Calculated properties

MPB, on r²SCAN with the gap of HSE06 gives orthorhombic SnTa2O6 [#62] a minimum waveguide pitch (two guides, λ = 532 nm) of 665 nm.